{"formula": "dissociative electron attachment to gas-phase HfCl₂Br₂ yielding HfClBr₂⁻ + Cl", "xc": "ωB97M-V//ωB97X-D3(BJ)", "remark": "not checked against measurements", "0 K thermochemical threshold energy [eV]": 3.84}
{"formula": "polar orthorhombic (Pca21) Hf0.5Zr0.5O2 with La on 3.12% of the cation sites, Sc on 3.12% of the cation sites and compensating vacancies on 1.56% of the O sites", "case": "stress-free, one quasi-random Hf15Zr15LaScO63 cell, uniform polarization reversal through the tetragonal structure", "xc": "DFT-PBEsol", "remark": "the same calculation in r2SCAN+rVV10 missed its lab check; the tetragonal structure is distorted; real films switch at far lower fields", "ideal coercive field from the steepest point of the switching energy profile, forward [MV/cm]": 15.9, "homogeneous-switching coercive field from the path's steepest slope, backward [MV/cm]": 10.6}
{"formula": "fluorinated wurtzite ZnO(0001), with 5.6 bridging F per nm²", "case": "etch step *ZnF2 + HCl(g) → *ZnF2-Cl + H (on 1 F) (HCl splitting its H-Cl bond), cell area 1.08 nm²", "xc": "r²SCAN+rVV10", "remark": "not checked against measurements; other bonds change too; the polar slab has an unscreened field; the product isn't quite the equation's", "product energy minus the sum of the isolated reactant energies [eV]": -1.20}
{"formula": "cubic zinc-blende GaN with 33.3% of the cations substituted by Dy", "case": "0 GPa, Ga₃₂Dy₁₆N₄₈ quasirandom supercell, single configuration", "xc": "DFT (r2SCAN)", "remark": "not checked against measurements", "energy relative to the wurtzite phase [meV per formula unit]": 66.4}